Pt(111) (clean surface), MoO2Cl2 adsorbed on a full inhibitor layer of ethanol (bound by EtOH → C2H5O* + ½ H2; 4.2 per nm²), less one molecule per cell,, 1.67 nm² supercell by transition-state theory on optB88-vdW//r²SCAN+rVV10 (remark: not checked against measurements; with estimated vibrations) => Arrhenius parameter Ea of molecular desorption at 400 °C 0.84 eV, log10 of the molecular desorption rate constant in s⁻¹ at 250 °C 8.8, log10 of the molecular desorption rate constant in s⁻¹ at 400 °C 10.6, log10 of the molecular desorption rate constant in s⁻¹ at 550 °C 11.7
gas-phase reaction Al(OEt)3 → Al(OH)(OEt)2 + C2H4 by ωB97M-V//PBE0-D3(BJ) (remark: not checked against measurements) => ΔH(298 K) of reaction 51.2 kJ/mol, free energy change ΔG for the reaction at 298 K, 1 bar 1 kJ/mol, free energy change ΔG for the reaction at 500 K, 1 bar -35 kJ/mol, free energy change ΔG for the reaction at 700 K, 1 bar -72 kJ/mol
dehydrated surface of amorphous SiO₂ with strained, exposed silicon sites and free OH groups at 1.4 nm⁻², band of the rock of CH3 bonded to Si (mixed with the antisymmetric Si-C stretch of CH3 bonded to Si; the 2nd highest in wavenumber of 3 such; 2 modes per cell) at the reacting site after the step O-H* + SiMe3(NMe2) → O-SiMe3* + HNMe2, cell area 1.5 nm² by r²SCAN+rVV10 (remark: such values missed their lab check in r2SCAN+rVV10; one small patch, and a learned potential made the glass; the product may have lower forms) => intensity-weighted centroid of the harmonic frequencies 768 1/cm, harmonic vibrational frequency upon H-to-D isotopic substitution 626 1/cm
GaN, P atom occupying a N lattice site, charge +1, spin 1/2, about C1 symmetry, nucleus: Ga with 4 N at 1.92 to 1.97 Å, 4.98 Å from the atom with the most spin by DD-PBE0 on HSE06 geometries (remark: the isotropic part lacks core polarization) => isotropic hf interaction constant a of ⁶⁹Ga -25.2 MHz, anisotropic part (A∥ − a_iso)/2 of the ⁶⁹Ga hyperfine interaction 4.41 MHz
gas-phase dissociative electron attachment e⁻ + SnMe2(tBu) → SnMe(tBu)⁻ + CH3 by B2GP-PLYP-D3(BJ)//ωB97X-D3(BJ) (remark: not checked against measurements) => thermochemical threshold at 0 K 0.77 eV
ethylcyclopentadienyl adlayer on the mixed Co/Si-terminated CoSi(100) surface, surface cell area 1.56 nm² by rev-vdW-DF2 (remark: at best metastable in rev-vdW-DF2) => work function for an areal density of 5.1 adsorbates per nm² 4.05 eV, average Bader charge per adsorbate at a coverage of 5.1 nm⁻² -0.56 e
amorphous Al₂O₃ surface with an F coverage of 7.2 nm⁻², reaction Al(acac)2* + F* + Sn(acac)2(g) → Al(acac)3* + SnF(acac)(g) at a top Al atom (originally bonded to 2 O and 2 F), 1.11 nm² surface cell by r²SCAN+rVV10 (remark: not checked against measurements; a state may be metastable; crowded by its periodic images; one patch of a glass that a learned potential made; the surface is metastable, as it has a lower form) => reaction energy of the ligand's uptake 0.35 eV
Cu₂O(100) with 5.6 bridging OH/nm² (model of native copper oxide), tetrakis(dimethylamido)hafnium adsorbed on a full inhibitor layer of bis(dimethylamino)dimethylsilane (bound by SiMe2(NMe2)2 + H* → SiC4H12N* + C2H7N; 1.4 per nm²), less one molecule per cell,, 1.43 nm² surface unit cell, gas-phase pressure of 10 Pa by transition-state theory on rev-vdW-DF2//r²SCAN+rVV10 (remark: not checked against measurements; with estimated vibrations) => log10(equilibrium coverage) of the molecularly adsorbed species at 250 °C, as a fraction of sites and with reactions neglected -7.6